Calculated properties

tetragonal calcium titanate perovskite, -1.5% uniaxial strain along [110] | CAM-B3LYP | theoretical band gap 6.9 eV; vs expt.: unstrained CaTiO3 (Pnma): band gap = 3.49 eV
C<sub>7</sub>Cr<sub>3</sub>Mo<sub>3</sub>N<sub>5</sub>W<sub>6</sub> (space group P1), +1% biaxial strain in the (001) plane | PBEsol | theoretical band gap 0.0 eV
Li2PbF6 (space group P321) | mTASK | theoretical band gap 5.3 eV
C28H32HgO9 (space group C2) | MVS | theoretical band gap 3.1 eV
HgSe<sub>3</sub>Te<sub>3</sub>Zn<sub>5</sub> (space group P3m1), +4.5% shear strain between [11-20] and [1-100] | HSE06 | theoretical band gap 1.0 eV
L21 AlCo<sub>2</sub>Fe | r2SCAN | theoretical band gap 0.0 eV
C<sub>2</sub>F<sub>2</sub>O<sub>4</sub>Xe (space group C2/m), at 1.5 GPa | HSE06+D3(BJ) | theoretical band gap 5.3 eV
C<sub>2</sub>H<sub>7</sub>N<sub>3</sub>Se<sub>2</sub> (space group P-1) | HSE06+D3 | theoretical band gap 2.0 eV